Simulation summary

Crystal	Symmetry	Functional	Volume per atom [Å^3/atom]
Fe2CaSi2	#139	revTPSS	14.9